First-principles data

In2BPAs2 (Imm2), (100) surface, 7.6 Å film
functional: HSE06
theoretical Eg: 0.45 eV